At the binary-encounter-Bethe (BEB) theory on G0W0 levels//ωB97X-D3(BJ) level, gaseous SbH2(NH2) (name: amidodihydridoantimony) (remark: not checked against measurements) shows a total electron-impact ionization cross section at 70 eV of 8.49 Å², a total electron-impact ionization cross section at 100 eV of 7.94 Å², a total electron-impact ionization cross section at 200 eV of 5.96 Å², a total electron-impact ionization cross section at 500 eV of 3.35 Å² and a total electron-impact ionization cross section at 1000 eV of 2.00 Å².
According to binary-encounter-Bethe (BEB) theory on G0W0 levels//ωB97X-D3(BJ), gaseous Rh(CO)(PF3) (name: carbonyl(trifluorophosphine)rhodium) (remark: not checked against measurements) has a total electron-impact ionization cross section at 70 eV of 15.6 Å², a total electron-impact ionization cross section at 100 eV of 15.9 Å², a total electron-impact ionization cross section at 200 eV of 13.7 Å², a total electron-impact ionization cross section at 500 eV of 8.61 Å² and a total electron-impact ionization cross section at 1000 eV of 5.38 Å².